third intermediate in the aqueous cleavage of the B-N bond of B(NH2)(OH)-NHB(NH2)2 (a cluster model of boron nitride) by water (helped by H3PO4), 3 further explicit waters, etchant at 1 mol/L, associative path; at this point: adduct by B3LYP-D4/C-PCM -> length of the B–N bond to the leaving group 1.630 Å
Al(dmap)(CH3)2 adsorbed on Al/Cu-terminated θ-CuAl2(101), dmap: 1-dimethylamino-2-propoxide by rev-vdW-DF2 -> d(O_ads–Al_surf), shortest 1.89 Å, longest aluminum-carbon bond length in the adsorbate 1.97 Å, longest intra-adsorbate C-C bond length 1.54 Å, Al–O bond length in the adsorbate 1.88 Å, C–O bond length in the adsorbate 1.47 Å, Al–N bond length in the adsorbate 2.07 Å
Ga2O3 in the amorphous phase, O atom (bonded to 3 Ga at 1.81 to 2.00 Å), sample 5, generated by quenching, no defect introduced by LAK on r²SCAN geometries (remark: such values missed their lab check; a learned potential made the glass) -> electric quadrupole coupling constant C_Q of the O-17 nucleus 4.93 MHz
monoclinic (P21/c) Hf0.5Zr0.5O2 with N on 3.12% of the anion sites and compensating vacancies on 1.56% of the O sites, clamped to the polar phase's (111) plane at 0% biaxial strain, in its own lowest orientation, one quasi-random Hf16Zr16O61N2 cell by DFT-LDA (remark: not checked against measurements; the monoclinic phase is strongly distorted) -> relative energy with respect to the ferroelectric Pca2_1 film 51.9 meV per formula unit
In on Hf's site near the interface of amorphous HfO2 on amorphous In3GaZn2O8, 2.1 Å into the amorphous HfO2 from interface 2, at a site bonded to 7 O by TASK (remark: one site in one model; the glass itself may hold the carrier; involves a charge at which the stack's own anions bond to each other; the same calculation in HSE06 missed its lab check) -> thermodynamic charge-state transition energy (+1/-1) measured from the valence band top of amorphous In3GaZn2O8 0.23 eV
Cu (Fm-3m, cubic), atomic Si adsorbate on the (111)-oriented surface, surface: vicinal (557) (no reconstruction), step: type A (close-packed, square microfacet), terrace width: 12.4 Å, coverage: 1 Si per 7.6 Å of step, site: terrace-center fcc, coordination: 3 terrace Cu by DFT (PBEsol) -> Δz above the unrelaxed top layer of the terrace 1.66 Å, nearest Si–Cu separation 2.27 Å
C on O's site with added F near the interface of amorphous SiO2 on amorphous InGaZnO4, 1.7 Å into the amorphous InGaZnO4 from interface 1 by hybrid DFT (HSE06) (remark: one site in one model; includes a wider rearrangement of the stack; an unsure charge correction; the passivant doesn't stay bonded at the defect; not checked against measurements) -> energy gain on capture of a free F atom (positive if bound) without change of the charge state +4 2.05 eV
InGaZnO4 (P2/m), W on In's site next to a vacancy of Ga, with its cations ordered, on the In site with 6 O neighbours at a mean 2.19 Å, net spin 0 μB at charge 0 and 1 μB at charge -1, in a metastable form at charge 0 by DFT (r2SCAN) (remark: the same atoms are lower as another defect; one charge would lose its carrier to a band; such values missed their lab check) -> relaxation energy in charge state 0, from the equilibrium geometry of charge state -1 0.97 eV, S_HR in charge state 0, from the geometry of charge state -1 40, effective vibrational energy ħΩ of the charge 0 state along the 0/-1 configuration coordinate 20 meV, effective vibrational energy ħΩ of the charge -1 state along the 0/-1 configuration coordinate 19 meV, luminescence band width at 0 K for capture of a hole by the defect with charge -1 0.39 eV